1. Fm-3m TaC(100) on C2/m Sc2Si2O7(010): r2SCAN+rVV10 (remark: this method failed a lab check: work of separation) ideal work of separation (W_sep) 1.51 J/m2
2. Fm-3m Ag(100) on Pbca PdSe2(001): r2SCAN+rVV10 (remark: this method failed a lab check: work of separation) ideal work of separation (W_sep) 0.996 J/m2
3. YGe3(001) on Au(100): r2SCAN+rVV10 ideal work of separation (W_sep) 2.22 J/m2, closest atomic contact across the interface 2.50 angstrom, contact potential difference Φ(YGe3) − Φ(Au) -1.10 eV
4. NiS(10-11) on Ta3N5(110): r2SCAN+rVV10 (remark: this method failed a lab check: work of separation) ideal work of separation (W_sep) 0.814 J/m2
5. Hf(10-10) on HfTe2(0001): r2SCAN+rVV10 ideal work of separation (W_sep) 1.57 J/m2, closest atomic contact across the interface 2.78 angstrom, contact potential difference Φ(Hf) − Φ(HfTe2) -0.968 eV
6. AuSn(10-10) on ZnSnP2(101): r2SCAN+rVV10 (remark: this method failed a lab check: work of separation) ideal work of separation (W_sep) 1.16 J/m2
7. SrRuO3(010) on Cu(100): r2SCAN+rVV10 ideal work of separation (W_sep) 2.41 J/m2, closest atomic contact across the interface 1.93 angstrom, contact potential difference Φ(SrRuO3) − Φ(Cu) 0.294 eV
8. MoSi2(101) on SrBi2O4(100): r2SCAN+rVV10 (remark: this method failed a lab check: work of separation) ideal work of separation (W_sep) 0.614 J/m2
9. Rb2HgO2(110) on GeSe(100): r2SCAN+rVV10 ideal work of separation (W_sep) 0.455 J/m2, closest atomic contact across the interface 1.98 angstrom, interface dipole Δ -2.49 eV
10. ErMg(111) on Cu(111), coincidence cell 2: r2SCAN+rVV10 ideal work of separation (W_sep) 2.61 J/m2, closest atomic contact across the interface 2.47 angstrom, contact potential difference Φ(ErMg) − Φ(Cu) -2.10 eV
11. Ta4N5(001) on KCl(100): r2SCAN+rVV10 (remark: this method failed a lab check: work of separation) ideal work of separation (W_sep) 0.552 J/m2
12. Pnma MoO3(100) on P-421m BaS3(100): r2SCAN+rVV10 ideal work of separation (W_sep) 0.346 J/m2, closest atomic contact across the interface 2.65 angstrom, interface dipole Δ 0.892 eV